First-principles data

At the RPBE//rev-vdW-DF2 level, (CH$_3$)$_3$CNH$_2$ on Cp-precovered Rh(111) (1.9 Cp/nm²) (surface cell area 1.57 nm²) (remark: the same calculation in rev-vdW-DF2 missed its lab check on clean surfaces; the clean surface's cell may differ in width) shows a weakening of adsorption relative to the clean surface (positive if weaker) of 0.42 eV.

At the RPBE//rev-vdW-DF2 level, Ni(EtCp)2 adsorbed on Al/Ni-terminated NiAl(110) precovered with 1.8 CH3CH(CH2)CH3 per nm² (surface cell area 1.64 nm²) (remark: the same calculation in rev-vdW-DF2 missed its lab check on clean surfaces; it binds differently on the clean surface) shows a weakening of adsorption relative to the clean surface (positive if weaker) of 0.11 eV.